Calculations on Co₂CaBaO₅ (space group P4/mmm, tetragonal) with DFT-r2SCAN yield an average DOS within approximately ±0.4 eV of the Fermi level of 0.540 states/eV per atom, a spin polarization ratio near the Fermi energy of -64.28 % and a largest local magnetic moment (spin contribution) of 2.662 μ_B.
Calculations on Mo substituting for Ta (site 2 of 2) in Ta3Ti2VC6 (space group P-1) (1 in 6) with r2SCAN+SOC yield an average DOS within approximately ±0.4 eV of the Fermi level of 0.350 states/eV per atom.
Calculations on the point defect Te_Se in AuCo₂Se₄ (space group I4₁/amd, tetragonal) (1 in 16) with optB88-vdW yield an average DOS within approximately ±0.4 eV of the Fermi level of 0.445 states/eV per atom.
Calculations on PaP₂ (space group P4/nmm, tetragonal) with DFT-r2SCAN yield an average DOS within approximately ±0.4 eV of the Fermi level of 0.629 states/eV per atom.
Calculations on AuY₂ (space group Pnma, orthorhombic) with HISS yield an average DOS within approximately ±0.4 eV of the Fermi level of 0.607 states/eV per atom.
With DFT-HSE06, we obtain for AlTa₅Si₂ (space group I4/mcm, tetragonal) an average DOS within approximately ±0.4 eV of the Fermi level of 0.206 states/eV per atom.
With r2SCAN+SOC, we obtain for Zn₂Rh₅Ti (space group I4/mmm, tetragonal) an average DOS within approximately ±0.4 eV of the Fermi level of 0.599 states/eV per atom.
With DFT-PBEsol, we obtain for Sr2AgAuBi2 (space group P-4m2) an average DOS within approximately ±0.4 eV of the Fermi level of 0.127 states/eV per atom, a G_H of 21.02 GPa, a polycrystalline Young's modulus (Hill) of 55.03 GPa, a mixing enthalpy with respect to F-43m SrAuBi and F-43m SrAgBi of 2.189 meV/atom, a Hill-averaged Poisson ratio of 0.309 and a polycrystalline P-wave velocity of 2.998 km/s.
With r2SCAN+rVV10, we obtain for the point defect Cr_Ta in TaSi₂ (space group P3₁12, trigonal) (1 in 9) an average DOS within approximately ±0.4 eV of the Fermi level of 0.295 states/eV per atom.
Calculations on a neutral Sc vacancy in Sr2Sc2Bi2S (space group I4/mmm) (35-atom cell) with HISS yield an average DOS within approximately ±0.4 eV of the Fermi level of 0.571 states/eV per atom.
Calculations on Hf substituting for Nb (site 1 of 4) in Ta2Nb7 (space group C2/m) (1 in 28) with SOGGA11 yield an average DOS within approximately ±0.4 eV of the Fermi level of 1.388 states/eV per atom.
Calculations on GaInZn₈Y₂ (space group Immm, orthorhombic) with DFT-PBEsol yield an average DOS within approximately ±0.4 eV of the Fermi level of 0.341 states/eV per atom and a mixing enthalpy with respect to Cmmm YZn₄Ga and Cmmm YZn₄In of 3.286 meV/atom.